Simulation summary

With r2SCAN, we obtain for Al₃GaNPAs₂ [Cm] an average nearest-neighbor distance for gallium atoms of 2.087 angstrom and an average nearest-neighbor distance for aluminum atoms of 1.938 angstrom.
With r2SCAN, we obtain for In₅GaAl₂N₂P₆ [Cm] an average nearest-neighbor distance for gallium atoms of 1.952 angstrom and an average nearest-neighbor distance for indium atoms of 2.349 angstrom.
Calculations on In₂AlGaNAs₃ [Aem2] with r2SCAN yield an average nearest-neighbor distance for gallium atoms of 2.007 angstrom.
Calculations on Ga₆N₂P₃As [Cm] with r2SCAN yield an average nearest-neighbor distance for gallium atoms of 2.074 angstrom.
With r2SCAN, we obtain for Al₂Ga₂NPAs₂ [C2] an average nearest-neighbor distance for gallium atoms of 2.056 angstrom and an average nearest-neighbor distance for aluminum atoms of 1.924 angstrom.
With r2SCAN, we obtain for AlGa₃NPAs₂ [Cm] an average nearest-neighbor distance for gallium atoms of 2.032 angstrom and an average nearest-neighbor distance for aluminum atoms of 1.916 angstrom.
Calculations on Al₅GaN₂P₃As [Cm] with r2SCAN yield an average nearest-neighbor distance for gallium atoms of 2.142 angstrom and an average nearest-neighbor distance for aluminum atoms of 2.016 angstrom.